Simulation summary

formula & symmetry & case & method & remark & result \\
\hline
CoSeBr & #59 & nanosheet, thickness 1 layer & r2SCAN+rVV10 & - & energy of formation -0.5 eV per atom \\
MnPtCu$_{2}$ (100) surface & #139 & film thickness 5.5 Å & r2SCAN+rVV10 & - & work function 4.6 eV \\
Ge$_{9}$Si & #82 & substitutional Sn impurity at the Si site, 1 out of 4 & r²SCAN & - & lattice constant a 8.970 Å; lattice constant c 5.676 Å; mean distance from the doped site to its 4 nearest neighbours 2.591 Å; change in volume per atom 1.550 % \\
ScS & P63/mmc & (10-10) surface, 12.3 Å film & rev-vdW-DF2 & doubtful: it includes the strain energy of another functional's geometry & surface energy 1.2 J/m² \\
Rb$_{2}$CdNiF$_{6}$ & #225 & - & AM05 & not the ground state & largest spin moment on one atom 1.626 μB \\
D022 Pd$_{3}$In & - & substitutional Li impurity at the In site, 1 out of 8 & PET-OMat-S (machine-learned potential) & - & substitution energy 0.9 eV \\
InAlO$_{3}$ & #36 & - & r2SCAN+D3(BJ) & doubtful: two programs disagree under rev-vdW-DF2 & lattice constant b 14.80 Å \\
Cd$_{2}$GaNO$_{2}$ & #36 & - & SevenNet-l3i5 (machine-learned potential) & - & volume 15 Å³ per atom \\